Simulation summary

1. V4ZnC2Sb (#187): r²SCAN normalized volume derivative of the magnetic moment, (V/M)(dM/dV) 4.76, bulk modulus (K) 152 GPa
2. Gd4IrCd intermetallic (#216): r²SCAN normalized volume derivative of the magnetic moment, (V/M)(dM/dV) 0.09, bulk modulus (K) 61.2 GPa
3. Li2FeCrO4 (P-1): r2SCAN+U energy above the hull (EAH) 12 meV/atom, theoretical density 4.32 g/cm³
4. Ag3I2Cl (P3m1): r2SCAN+rVV10 energy above the hull (EAH) 59 meV/atom, cohesive energy Ec 2.63 eV atom⁻¹, theoretical density 5.38 g/cm³, formation enthalpy with spin-orbit coupling -0.333 eV atom⁻¹
5. Sr2Cu2FeAlO7 (#46): r2SCAN+U volume per atom 12.4 Å3/atom
6. ScZrPt2 intermetallic (#63): r²SCAN partial DOS of Sc 3d states at EF per eV and Sc atom 0.49, partial DOS of Zr 4d states at EF per eV and Zr atom 0.73, partial DOS of Pt 5d states at EF per eV and Pt atom 0.17
7. YPd3Si2 (C2/m): r²SCAN average QTAIM atomic volume of Y 15.0 Å3, average QTAIM atomic volume of Pd 18.6 Å3, average QTAIM atomic volume of Si 14.5 Å3
8. C8H14O6 (#4): r2SCAN+rVV10 volume per atom 7.7 Å3/atom
9. thallium silver calcium chloride Tl2AgCaCl5 (#36): r2SCAN+rVV10 volume per atom 27.0 Å3/atom
10. cesium praseodymium dysprosium sulfide Cs3PrDy2S6 (#12): r2SCAN+rVV10 heat of formation -2.15 eV atom⁻¹
11. lanthanum cobalt silicide La3Co2Si2 (#57): r²SCAN total magnetic moment per atom 0.00 μB/atom
12. UTeI (#59): r2SCAN+rVV10 electron mass parallel to the a-axis 0.38 m_e, me* along c 0.67 m_e, effective mass of electrons along the crystallographic b axis 3.1 m_e
13. thallium cadmium bromide Tl2CdBr8 (#12): r2SCAN+rVV10 electron mass parallel to the a-axis 0.28 m_e, effective mass of electrons along the crystallographic b axis 0.41 m_e, me* (⊥ ab) 0.77 m_e
14. magnesium titanium fluoride MgTiF5 (#15): r2SCAN+U largest local spin moment inside an integration sphere 0.69 Bohr magnetons, avg. spin splitting (VBM − 1 eV to VBM) 0.008 eV, average spin splitting in the lowest 1 eV of unoccupied states 0.016 eV, total energy of the lowest non-AM ordering minus that of the lowest AM ordering 0.0 meV per magnetic atom
15. Y2Zn2In3 intermetallic (#63): r²SCAN minimum Zn–In interatomic distance 2.62 angstrom, minimum Y–In interatomic distance 3.20 angstrom
16. yttrium scandium arsenide YSc3As4 (#65): r²SCAN average QTAIM atomic volume of Y 14.9 Å3, average QTAIM atomic volume of Sc 11.3 Å3, average QTAIM atomic volume of As 31.0 Å3